compound, space group, case, functional, remark, result
orthorhombic ZnSnAsP (001), "I2₁2₁2₁, no. 24", "outermost layer a half layer of As, subsurface Sn, from the bulk band edges", HSE06, -, E_vac − E_CBM 4.20 eV
τ-boride Ni₂₀AlB₁₄ (110), -, "outermost layer Ni₆AlB₆, subsurface 2 B", r2SCAN, -, work function Φ 4.74 eV
K5Y2Si4O13F, P21/m, "Zr on Y's site, site 2e at 0.83 0.25 0.61", r²SCAN with HSE06 band edges, further charges may be stable, number of unpaired electrons (q = +1) 0.00; number of unpaired electrons (q = 0) 1
K2Mn(SO4)2·2H2O, P-1, "(103) surface, ending in O4H over OH", r²SCAN+U, -, filled surface-state position with respect to the VB maximum 0.29 eV; offset of the empty surface band minimum below the bulk CBM 0.24 eV; tensile surface stress τ averaged over in-plane directions 0.5 N/m
Sr3Ta6Si4O26, P-62m, self-trapped electron, r2SCAN, no self-trapped carrier was found, energy gain upon self-trapping 0.00 eV
diamond-cubic silicon, -, "Al hopping between interstitial positions, 1+ charge state", r2SCAN, -, migration barrier at least along [1 0 1̄] 1.31 eV
triclinic CaZnFe(AsO₄)₂(O₂), "P1̄, no. 2", "(001) surface, outermost layer a half layer of CaO₂, subsurface As", r²SCAN+U, -, surface energy per unit area 0.62 J m-2
cubic Li₂₃Sr₆ (110), "Fm3̄m, no. 225", "outermost layer a half layer of Li, subsurface 2 Sr and, on the other side, outermost layer a half layer of Li, subsurface Li₁₁Sr₂", r2SCAN, -, surface energy γ̄ (mean of top and bottom surfaces) 0.46 J m-2; isotropic part of the mean tensile surface stress 0.1 N/m
orthorhombic Rb₂Mg₅As₄, "Cmcm, no. 63", "Se replacing As, Wyckoff position 8f (0, 0.27, 0.1), at the chemical potential limit most favorable to the defect", r²SCAN+rVV10 with HSE06 band edges, -, "E_f(q = +1, EF = E_VBM) -0.92 eV; E_f(q = 0, EF = E_VBM) 1.17 eV"
orthorhombic NdPtGa (001), "Pnma, no. 62", "outermost layer Nd, subsurface Pt", r2SCAN, -, work function Φ 2.91 eV
Cu3Sn(PO4)4, Pm, "(101) surface, ending in 2 O over O, from the bulk band edges", r2SCAN, -, ionisation energy 7.81 eV
MgTe, F-43m, "Mg migration by the vacancy mechanism, charge: 2, path: the easiest", r²SCAN+rVV10 on a learned potential's paths, -, migration energy barrier 0.73 eV
yavapaiite-type BaGe(PO₄)₂, -, Sb replacing Ge, HSE06, -, (1+/1-) transition level above the valence band 3.84 eV; (1+/1-) transition level below the conduction band 2.70 eV
RbNa2TmF6, R3, "Ho on Na's site, site 3a at 0 0 0.22", HSE06, further charges may be stable; 4f levels left out, (2+/0) transition level above the valence band 7.06 eV; (2+/0) transition level below the conduction band 1.47 eV
monoclinic yttrium carbodiimide, "C2/m, no. 12", "N interstitial, equilibrated with the crystal's decomposition phases", r²SCAN with HSE06 band edges, -, "E_f(q = -3, EF = E_VBM) 12.01 eV"
Ba2CaWO6, I4/m, Tm on Ca's site, r²SCAN with HSE06 band edges, further charges may be stable, unpaired electron count excluding 4f shells at charge +1 0.00; unpaired electron count excluding 4f shells at charge 0 1
C9H6CoN6O2, C2/m, "(40-1) surface, ending in N (out of C2H4N) over 3 N (out of C2N3), 2 C (out of C2N3), H2N, N, 2 O, C, C2H4 (out of C2H4N) and 2 C", r²SCAN+rVV10, -, outward shift δz of outer N atoms with respect to mid-slab -0.19 Å
hexagonal La₃AgSnS₇ (101̄0), "P6₃, no. 173", "outermost layer S, subsurface S and La", r2SCAN, -, outward shift δz of outer S atoms with respect to mid-slab -0.05 Å
wurtzite zinc oxide, -, Mg replacing Zn adjacent to the O vacancy, r2SCAN, -, "pair binding energy ((Mg_{Zn}-V_{O})²⁺ formed from Mg_{Zn}⁰ + V_{O}²⁺, positive means attraction) -0.20 eV; pair binding energy ((Mg_{Zn}-V_{O})⁰ formed from Mg_{Zn}⁰ + V_{O}⁰, positive means attraction) -0.46 eV"
zinc-blende GaAs, F-43m, vacancy of As next to interstitial H, HSE06, v_As–H_i can rearrange into a lower defect; shallow levels aren't counted, maximum stable charge 2 e
orthorhombic Ba₂In₅P₅ (001), "Pnma, no. 62", "outermost layer P, subsurface In, from the bulk band edges", HSE06, -, E_vac − E_CBM 3.86 eV
4H-silicon carbide, -, F replacing C adjacent to Ga replacing Si, r2SCAN, -, "pair binding energy ((F_{C}-Ga_{Si})²⁺ formed from F_{C}³⁺ + Ga_{Si}¹⁻, positive means attraction) 2.27 eV; pair binding energy ((F_{C}-Ga_{Si})⁰ formed from F_{C}¹⁺ + Ga_{Si}¹⁻, positive means attraction) 1.33 eV"
huntite-type yttrium gallium borate (112̄3), "R32, no. 155", "outermost layer O, subsurface 2 O and B, from the bulk band edges", HSE06, -, ionisation energy 8.35 eV
Ca4Ir8As7, P21/m, "(100) surface, ending in As over CaAs", r2SCAN, -, work function Φ 3.85 eV
hexagonal Ba₃FeN₃ (101̄1), "P6₃/m, no. 176", "outermost layer Ba, subsurface Ba and N", r2SCAN, -, surface energy per unit area 0.55 J m-2
Mg2CdSe3, Cc, "Li on Cd's site, in the growth that favours it most", r²SCAN+rVV10 with HSE06 band edges, further charges may be stable, ΔHf (EF = E_VBM + Eg/2) 0.41 eV
rhombohedral boron subphosphide, "R3̄m, no. 166", P vacancy, r²SCAN with HSE06 band edges, -, (1+/0) donor level above the valence band 1.19 eV; (1+/0) donor level below the conduction band 2.03 eV; (0/1-) acceptor level above the valence band 1.36 eV; (0/1-) acceptor level below the conduction band 1.86 eV; (1-/2-) double acceptor level above the valence band 2.59 eV; (1-/2-) double acceptor level below the conduction band 0.62 eV
trigonal MgZn₇O₈, "P3m1, no. 156", "neutral Mg vacancy, Mg-rich conditions", r2SCAN, -, E_form 8.66 eV
hexagonal AgAuIn₂O₄, "P6̄m2, no. 187", Ag vacancy, r²SCAN with HSE06 band edges, -, (0/1-) acceptor level above the valence band 0.12 eV; (0/1-) acceptor level below the conduction band 0.61 eV
ekanite (Ca₂ThSi₈O₂₀), -, "F replacing O, Wyckoff 16k, (x, y, z) = (0.11, 0.26, 0.92), lowest defect E_f over the allowed chemical potential range", r²SCAN with HSE06 band edges, -, ΔHf (EF = E_VBM + Eg/2) 0.22 eV
La7GdO12, I212121, "(011) surface, ending in LaO2 over O, 2 La, O, LaO2 and Gd, from the bulk band edges", r2SCAN, -, ionisation energy 4.38 eV
triclinic BiCuW₂O₈, "P1̄, no. 2", Bi vacancy, r²SCAN with HSE06 band edges, further charges may be stable, emission FWHM at 300 K for electron capture in charge state -2 0.43 eV